Simulation summary

* Ti2RuPt5 (Pbam): r²SCAN+SOC density of states within about 0.4 eV of the Fermi level 0.502 states/eV per atom
* NbMoS₂Se₂ (No. 25), neutral hydrogen in an interstitial position, periodic cell with 24 atoms: HSE06+D3(BJ) density of states within about 0.4 eV of the Fermi level 0.252 states/eV per atom
* epsilon-FeSi-type nickel monosilicide, tin at the silicon position, 1-in-16 replacement: r²SCAN density of states within about 0.4 eV of the Fermi level 0.341 states/eV per atom
* IrMoO₅ (No. 38): HSE (remark: doubtful: the average over energy may be far from the value at the Fermi level itself, and can even change the other way) density of states within about 0.4 eV of the Fermi level 0.203 states/eV per atom
* Y₃AlS (No. 166): HSE density of states within about 0.4 eV of the Fermi level 0.488 states/eV per atom
* CrAl₃ (No. 139): LDA density of states within about 0.4 eV of the Fermi level 0.513 states/eV per atom, largest spin moment on one atom 1.644 μB
* YRhPtSi2 (I-4m2), neutral Rh vacancy, 25-atom cell: HSE density of states within about 0.4 eV of the Fermi level 0.352 states/eV per atom
* Ba₄ZnIn₂ (No. 139), lead at the indium position, 1-in-8 replacement: GGA-PBEsol density of states within about 0.4 eV of the Fermi level 0.895 states/eV per atom